Computed values

an O vacancy holding two H in amorphous Ga-Zn oxide (Ga:Zn = 1:5), mean over sites / HSE06 (relaxed in HSE06) + transition-state theory with r2SCAN prefactors (remark: a learned potential made the glass; not checked against measurements) / log10 of the lowest-barrier hop's rate per second (charge 0, H moves among the metals, at 100 °C): 3.1 / log10 of the lowest-barrier hop's rate per second (charge 0, H moves among the metals, at 250 °C): 6.0 / log10 of the lowest-barrier hop's rate per second (charge 0, H moves among the metals, at 400 °C): 7.6
O-site F dopant in amorphous InGaZnO (In/Ga/Zn = 5/1/3), average over sites / HSE06 (relaxed in HSE06) + transition-state theory with r2SCAN prefactors (remark: a learned potential made the glass; not checked against measurements; a lower hop is often missed; one hop doesn't show how mobile it is) / log10 of the lowest-barrier hop's rate per second (charge +1, F moves to another place, at 100 °C): -6.5 / log10 of the lowest-barrier hop's rate per second (charge +1, F moves to another place, at 250 °C): -0.9 / log10 of the lowest-barrier hop's rate per second (charge +1, F moves to another place, at 400 °C): 2.3